Computed values

At the r2SCAN+D3(BJ) level, PdNb2O3S3 (Cm, #8) shows a cell length a of 11.24 angstrom, a b-axis length of 3.064 angstrom and a c-axis length of 9.334 angstrom.
According to DFT-PBEsol, a θ-Al2O3(0 0 1) slab (C2/m, #12) (10.9 Å thick film) has a surface energy of 1.67 J m-2. Experimentally, Al2O3 (phase not stated) has a mean surface energy of 0.905 J/m² (face).